Calculated properties

rev-vdW-DF2 gives a two-dimensional crystal of BiSbSe3 (180°-twisted bilayer with Se directly above non-interfacial Se) (remark: doubtful) an E_vac − E_VBM of 5.6 eV.

revPBE+D3(BJ) gives a two-dimensional crystal of BiSbSe2Te (180°-twisted bilayer, Se-on-Se stacking) an E_vac − E_VBM of 5.3 eV.

rSCAN predicts that a two-dimensional crystal of Cd2AsI (2L, θ = 180°, I-over-hollow registry) (remark: doubtful) has an E_vac − E_VBM of 4.4 eV.

LDA gives a two-dimensional crystal of tin(IV) sulfide (SnS2) (bilayer, 180° twist, S on top of Sn) an E_vac − E_VBM of 6.9 eV.